Calculated properties

crystal	symmetry	case	method	remark	result
trigonal titanium vanadium aluminum carbide Ti3VAl2C2	P3m1	Mn at the Ti position (site 3 of 3), 1 out of 12	r2SCAN+rVV10	-	substitution energy 1.43 eV
trigonal tantalum tin selenide TaSnSe4	P-3m1	neutral Sn antisite on the Se site (next to 3 Ta), relative to the pure elements, supercell of 24 atoms	PBE+D3(BJ)	-	defect formation energy 2.01 eV
CuS	Cmcm	-	MS2	-	density of states within about 0.4 eV of the Fermi level 0.300 states/eV per atom
trigonal NbMoSSe3	P3m1	-	r2SCAN+rVV10	-	lattice constant a 3.353 Å; lattice constant c 25.61 Å
BiSbSe3	-	2D sheet	PBEsol	-	ionization potential 5.76 eV
ScCd3	P63/mmc	(0001) surface, 7.2 Å film	WC	doubtful: it includes the strain energy of another functional's geometry	surface energy 1.08 J/m²
Ca-Li compound CaLi2	-	(10-10)-oriented film, ca. 11 Å thick, outermost calcium exchanged for strontium	PBEsol	-	density of states within about 0.2 eV of the Fermi level 0.782 states/eV per atom
CrCo	P4/mmm	(110) surface, 3.5 Å film	PBE	doubtful: it includes the strain energy of another functional's geometry	surface energy 3.11 J/m²
gold	-	(111)-oriented film, ca. 7 Å thick, outermost gold exchanged for palladium	revPBE	-	theoretical band gap 0.00 eV
monoclinic Ge2BiSbTe5	Cm	-	HSE06	doubtful: the cell's symmetry or starting geometry may have kept it from a lower structure	theoretical smallest direct gap 0.381 eV
VNbS4	Cmmm	(010) surface, 8.3 Å film	PBEsol	-	work function 5.47 eV
(110)-oriented elpasolite Cs2KScCl6 surface	Fm-3m	t_film = 7.8 Å	LDA	-	ionization potential 6.59 eV
monoclinic tungsten molybdenum selenide WMoSe4	C2/m	2D sheet, 1-layer	r2SCAN+D3(BJ)	-	mean distance to the nearest neighbour 2.528 Å; height between the outermost atoms 3.326 Å; lattice constant a 3.304 Å; lattice constant b 5.725 Å
BeZnSnGeP4	I-4	(100) surface, 13.5 Å film	HSE06	-	ionization potential 5.22 eV
(100)-oriented monoclinic zinc metastannate surface	C2/m	t_film = 10.4 Å	PBE+D3	-	electron affinity 5.14 eV
(110)-oriented cubic Li-Ru-In compound LiRuIn2 surface	Fm-3m	t_film = 4.5 Å	r2SCAN	doubtful: it includes the strain energy of another functional's geometry	surface energy 0.95 J/m²
Sr2TiRuO6	P4/mmm	-	PBE	-	energy of formation -2.49 eV per atom
AlPb	P4/mmm	-	PBEsol	doubtful	density of states within about 0.4 eV of the Fermi level 0.532 states/eV per atom
monoclinic hafnium zirconium tantalum selenide Hf2ZrTaSe8	C2/m	-	PBE+D3(BJ)	-	volume 23.3 Å³ per atom
W2MoS5Se	-	2D sheet	PBE	doubtful	ionization potential 5.82 eV
GeTe3S	Cm	sheet, 1 layer	rev-vdW-DF2	-	mean distance to the nearest neighbour 2.709 Å; height between the outermost atoms 9.057 Å; lattice constant a 4.027 Å; lattice constant b 12.62 Å
Ga3AlAs4	P3m1	-	PBEsol	-	lattice constant a 4.011 Å; lattice constant c 13.20 Å
hexagonal Ge3Sn3P6N2	P-6	-	PET-MAD-S 1.6 (machine-learned potential)	-	volume 23.1 Å³ per atom
GeSeS	I212121	-	PBEsol	doubtful	hole mass (harmonic mean over directions) 0.469 m_e
(10-10)-oriented 2H-silicon carbide surface	P63mc	8.0-Å-thick slab passivated with hydrogen	PET-OMAD-S (machine-learned potential)	-	surface energy relative to the bulk and H2 molecules -0.024 J/m²
SnSi7	I-42m	P substituting for Si (site 1 of 3), 1 in 28	r2SCAN	-	lattice constant a 5.598 Å; lattice constant c 10.97 Å; mean distance from the doped site to its 4 nearest neighbours 2.352 Å; change in volume per atom -0.669 %
(010)-oriented orthorhombic sodium lithium aluminum selenide NaLiAl2Se4 surface	C2221	t_film = 9.6 Å	HSE06@PBE	-	electron affinity 3.02 eV
(010)-oriented orthorhombic HZO surface	Pmmn	t_film = 3.6 Å	r2SCAN	-	mean distance to the nearest neighbour 1.984 Å; distance between the film's outermost nuclei 1.896 Å; shortest distance between two atoms 1.972 Å
FeB-type hafnium monosilicide	Pnma	-	AM05	-	density of states within about 0.4 eV of the Fermi level 0.277 states/eV per atom
orthorhombic Cs2Ni3P2I2	Fmm2	Cu at the Ni position (site 2 of 2), 16.7% Cu substitution	PBEsol	-	lattice constant a 6.317 Å; lattice constant b 14.90 Å; lattice constant c 11.02 Å; mean distance from the doped site to its 2 nearest neighbours 2.274 Å; change in volume per atom 1.144 %
monoclinic Hf-Zn-Sn compound Hf4ZnSn	C2/m	-	PBEsol	-	lattice constant a 10.63 Å; lattice constant b 3.643 Å; lattice constant c 6.575 Å; density 12.29 g/cm³; mean distance to the nearest neighbour 2.912 Å; β of the conventional cell 107.7 °
fluorite-type SrCl2	Fm-3m	neutral H interstitial, 24-atom cell	PBEsol	-	net spin moment of the cell 1 μB; largest spin moment on one atom 0.796 μB